Simulation summary

HSE predicts that C₁₂H₁₈O₂ [P1̄] has a computed E_g of 4.8 eV. r2SCAN+rVV10 predicts that Nb₂WSe₆ [C2/m] has a Fermi-level density of states of 0.30 per eV per atom.